Task: estimate the r2SCAN result for Ca$_{2}$Ni$_{3}$AlGe$_{4}$ [P$\bar{4}$m2].
Answer: interband ε2 (3 eV) 11 and interband ε2 (5 eV) 8.3

Q: What does r2SCAN give for LaPt3In2 [Pnma]?
A: The electrons per atom (filled shells, In 5s) is 1.1, the band centre from the Fermi level (filled shells, In 5s) is -6.37 eV, the electrons per atom (filled shells, In 5p) is 2.0 and the band centre from the Fermi level (filled shells, In 5p) is -3.66 eV.

Q: What does r2SCAN give for Rb2PbO3 [Pnma]?
A: The hole mass (along a) is 4.5 m_e, the hole mass (along b) is 20 m_e and the hole mass (along c) is 42 m_e.

Q: What does r2SCAN give for ZrCo$_{4}$Ni [F$\bar{4}$3m]?
A: The mean Bader basin volume (Zr) is 12.7 Å³, the mean Bader basin volume (Co) is 12.3 Å³ and the mean Bader basin volume (Ni) is 13.5 Å³.

Task: estimate the r2SCAN result for Sr$_{3}$InTi$_{2}$O$_{9}$ [P$\bar{3}$m1].
Answer: states at the Fermi level per eV per atom of its element (Sr 4d) 0.029, states at the Fermi level per eV per atom of its element (In 5s) 0.00, states at the Fermi level per eV per atom of its element (In 5p) 0.010, states at the Fermi level per eV per atom of its element (Ti 3d) 0.006 and states at the Fermi level per eV per atom of its element (O 2p) 0.50

Task: estimate the r2SCAN result for Cu$_{3}$Ag [P4/mmm].
Answer: reflectance (450 nm) 60 %, reflectance (550 nm) 68 %, reflectance (633 nm) 78 % and reflectance (650 nm) 81 %

Task: estimate the r2SCAN result for Ba2AgZn3Al4 [P-4m2].
Answer: energy of formation -0.24 eV per atom

Q: What does r2SCAN give for Be$_{2}$Am$_{2}$SiO$_{7}$ [P$\bar{4}$2$_{1}$m]?
A: The electron density of states mass is 23 m_e, the effective density of conduction states at 300 K is 2.8e+21 per cm³, the distance to the next conduction band of its spin is 0.04 eV, the hole mass is 47 m_e, the hole density of states mass is 16 m_e and the effective density of valence states at 300 K is 1.6e+21 per cm³.

Task: estimate the r2SCAN result for Gd$_{3}$BiO$_{7}$ [P$\bar{1}$].
Answer: gap slope with pressure 17.9 meV/GPa, calculated gap slope with log volume -2.61 eV, calculated least direct gap slope with log volume -2.42 eV, log moment slope with log volume 0.02 and hydrostatic bulk modulus 146 GPa

Task: estimate the r²SCAN+rVV10 result for BaCuSb [P6$_{3}$/mmc].
Answer: states at the Fermi level 0.060 per eV per atom

Q: What does r²SCAN + spin-orbit coupling give for Sr2PdPtO6 [R-3]?
A: The valence spin splitting is 0.00 meV, the valence spin splitting coefficient α is 0.00 eV Å, the conduction spin splitting is 0.00 meV and the conduction spin splitting coefficient α is 0.00 eV Å.

Task: estimate the r2SCAN result for CaRhF6 [C2/m].
Answer: mean Bader charge (Ca) 1.73 e, mean Bader charge (Rh) 2.08 e and mean Bader charge (F) -0.63 e